Simulation summary

crystal & system & functional & remark & transition level above valence band of In0.5Ga0.5As (+2/0) [eV] & transition level above valence band of In0.5Ga0.5As (0/-1) [eV] \\
\hline
As dangling bond backed by one each of As, Ga and In, with O in the As position, near the interface of Al2O3 on As-terminated In0.5Ga0.5As(001) & In0.5Ga0.5As side of interface 2 with Al2O3 (lower In0.5Ga0.5As(001) face, As-terminated), distance 1.3 Å & TASK & one site in one model; one charge is only metastable; the defect moves or rebonds away from this site; the same calculation in HSE06 missed its lab check & -1.03 & -0.24 \\